At the PET-OMAD-S (machine-learned potential) level, orthorhombic SnPb₃O₈ (Immm, orthorhombic) (remark: doubtful: the cell and its end members may not have kept one structure) shows an excess enthalpy over a mechanical mixture of P42/mnm PbO₂ and P42/mnm SnO₂ of 11.01 meV atom⁻¹.